First-principles data

GaScN2 [#166] (+1% equibiaxial strain in (10-10), other strain components zero) was studied in PW91, where its theoretical minimum vertical band gap equals 2.493 eV.
Within HSE06+D3(BJ), RbLiS [P4/nmm] is found to have a theoretical minimum vertical band gap of 4.110 eV.
rock-salt LiH was studied in GW (G0W0 from LDA), where its theoretical minimum vertical band gap equals 4.626 eV.
CuPt-ordered AlGaAs2 (at p = 1.5 GPa) was studied in GW (G0W0 from PBEsol), where its theoretical minimum vertical band gap equals 1.602 eV.
Within DFT (PBE), a nanosheet of CdCl2 is found to have a theoretical minimum vertical band gap of 3.885 eV.
ZnSiN2 [R3m] was studied in GW (G0W0 from PBE), where its theoretical minimum vertical band gap equals 1.990 eV.
Mg2AsI [#160] was studied in GW (G0W0 from PBEsol), where its theoretical minimum vertical band gap equals 1.673 eV.
Within HSE06@PBE, rutile GeO2 [#136] (biaxially strained by +1% in the (001) plane) is found to have a theoretical minimum vertical band gap of 2.881 eV. Measurements on unstrained GeO2 (rutile, P42/mnm) find a band gap of 4.6 eV.